First-principles data

[r²SCAN+rVV10] Ag7Sn (P-6m2): formation enthalpy = 0.00 eV per atom
[Boltzmann equation in r²SCAN] LuZnPO (R-3m): off-diagonal share of the lattice thermal conductivity at 300 K from r2SCAN Boltzmann transport = 2.94 %, r2SCAN Boltzmann-transport lattice thermal conductivity anisotropy (highest/lowest direction) at 300 K = 1.76, smallest principal value of the lattice thermal conductivity tensor at 300 K from the Boltzmann transport equation with r²SCAN = 4.18 W/(m·K), mean relative phonon linewidth at 300 K (BTE, r2SCAN) = 2.02 %, direction-averaged lattice contribution to the thermal conductivity at 300 K from Boltzmann transport theory at the r2SCAN level = 6.30 W/(m·K)
[r²SCAN+rVV10, with independent particles] Zr5Se8 (Cm): k (film, λ = 193 nm) = 1.97, refractive index n of the film at 193 nm = 1.88
[r2SCAN meta-GGA] CsAgO(110) slab (I4/mmm): surface energy σ = 0.21 J m⁻²
[HSE06 hybrid DFT] Ag2HgGeS4 (Pc): net magnetization = 0.00 μ_B/atom
[r2SCAN meta-GGA] La3As2Te (C2/m): modulus of elasticity in shear = 38 GPa, Young's modulus of elasticity = 96 GPa
[r²SCAN, from the Fermi surface] Zr4GeSb7 (Pm): directionally averaged Drude plasma energy = 2.52 eV
[Boltzmann equation in the hybrid HSE06] low-temperature argyrodite Cu8GeS6, temperature: 300: average phonon broadening relative to mode frequency at 300 K from the BTE with the HSE06 hybrid functional = 21.68 %